DFT results

| Crystal | Symmetry | Functional | D(E_F) [per eV per atom] |
|---|---|---|---|
| SrSb3 | C2/m, No. 12 | r2SCAN+rVV10 | 0.15 |
| RhPdZnAl | P4mm | r2SCAN | 0.28 |